HSE06 predicts that a neutral Sb vacancy (next to 4 Ag and 2 Sn) in AgSn4Sb5 [I4/mmm] (50-atom cell) has a DOS within ~0.4 eV of EF of 0.422 states/eV per atom.